- wurtzite GaN in P63mc, In on Ga's site next to Mn on Ga's site, charge +1, spin 3/2, about C1 symmetry, nucleus: Ga with 4 N at 1.93 to 2.00 Å, 3.15 Å from the atom with the most spin: r²SCAN on HSE06 geometries (remark: the isotropic part lacks core polarization; in a test radical the isotropic part was over 25% off the all-electron value) isotropic hyperfine parameter a(⁶⁹Ga) 23.1 MHz, b(⁶⁹Ga) (axial hf term, A∥ = a + 2b) 1.16 MHz
- monoclinic gallium sesquioxide, selenium substituting for oxygen, charge +1, spin 1/2, on the O site with 3 Ga at a mean 1.91 Å, about C1 symmetry, nucleus: Ga with 3 O at 1.81 to 1.83 Å and 1 Se at 2.32 Å, 2.32 Å from the atom with the most spin: DD-PBE0 on HSE06 geometries (remark: this charge is never the stable one; the isotropic part lacks core polarization) isotropic hyperfine parameter a(⁶⁹Ga) -40.9 MHz, b(⁶⁹Ga) (axial hf term, A∥ = a + 2b) -1.39 MHz
- zinc blende gallium monoarsenide, platinum substituting for gallium, charge -2, spin 1/2, about Cs symmetry, nucleus: Ga with 4 As at 2.43 to 2.47 Å, 3.84 Å from the atom with the most spin, mean of 2 alike: HSE (remark: the isotropic part lacks core polarization) isotropic hyperfine parameter a(⁶⁹Ga) 126 MHz, b(⁶⁹Ga) (axial hf term, A∥ = a + 2b) 5.32 MHz
- zinc blende gallium monophosphide, arsenic substituting for gallium, charge -1, spin 1/2, about C3v symmetry, nucleus: Ga with 4 P at 2.35 to 2.36 Å, 6.97 Å from the atom with the most spin, mean of 3 alike: DD-PBE0 on HSE06 geometries (remark: a mean over unlike nuclei or directions; the isotropic part lacks core polarization) isotropic hyperfine parameter a(⁶⁹Ga) 31.6 MHz, b(⁶⁹Ga) (axial hf term, A∥ = a + 2b) 1.16 MHz